With HSE06, we obtain for C8 Nb3 Ta1 Ti4 (space group C2/m) a density of electronic states g(E) within roughly 0.4 eV on either side of the Fermi level of 0.253 states/eV per atom.
Calculations on an Ir dopant on a Co site (site 2 of 3) in Al5 Co3 Ni4 Ti2 (space group P4mm) (16.7% Ir substitution) with r2SCAN+SOC yield a density of electronic states g(E) within roughly 0.4 eV on either side of the Fermi level of 0.644 states/eV per atom.
With PBEsol, we obtain for an I dopant on a Te site (next to 1 Ca and 5 La) in Ca1 La4 Te5 (space group I4/m) (1 out of 15) a density of electronic states g(E) within roughly 0.4 eV on either side of the Fermi level of 0.631 states/eV per atom.
With PBEsol, we obtain for Cd substituting for Ti in Ti4O5 (space group I4/m) (25% Cd) a density of electronic states g(E) within roughly 0.4 eV on either side of the Fermi level of 0.427 states/eV per atom.